r²SCAN run on Co₂Mn₃ (C2/m), (100) slab, 8.2 Å thick film (remark: doubtful) finished: theoretical Eg = 0.0 eV
HSE run on Zn₄La₂MgSi₃ (C222), aluminum atom occupying a zinc lattice site (site 1 of 3), 1 out of 12 finished: DOS within ~0.4 eV of EF = 0.278 states/eV per atom
GGA-PBEsol run on Ni₂PtW (I4̄m2), neutral nickel-on-platinum antisite, 36-atom supercell, referenced to the pure elements finished: E_f = 0.6 eV
HSE run on CoTaZrSi₂ (I4̄m2), (100) slab, 3.8 Å thick film (remark: doubtful) finished: workfunction = 3.8 eV
r2SCAN+rVV10 run on Ga₄Au₂Sc₃ (C2/m), silicon atom occupying a gallium lattice site (next to 1 Au and 2 Ga), 1 out of 16 finished: DOS within ~0.4 eV of EF = 0.429 states/eV per atom
rev-vdW-DF2 run on AlZnPd₂Sr (I4̄m2) (remark: doubtful: it includes the strain energy of another functional's geometry) finished: formation energy from the elements = -0.6 eV/atom
GGA-PBEsol run on LiNa₄I₅ (Immm), (100) slab, 4.4 Å thick film finished: surface energy per unit area = 0.2 J/m2
HSE run on zinc-blende InAs (F-43m), Re substituting for In, 12.5% Re finished: theoretical max. energy gap near EF = 0.440 eV, theoretical electronic gap between occupied and empty levels = 0.000 eV; vs experiment: undoped InAs (cubic, F-43m): band gap 0.35 eV (293 K)